DFT results

r²SCAN+rVV10 run on trigonal Ra2NH (space group P-3m1) finished: V_zz(Ra) = -12.2 ×10²¹ V/m², η_Q(Ra) = 0.00, V_zz(N) = 0.26 ×10²¹ V/m², η_Q(N) = 0.00, absolute value of the nuclear quadrupole coupling constant of nitrogen = 0.130 MHz, highest N NQR frequency = 0.097 MHz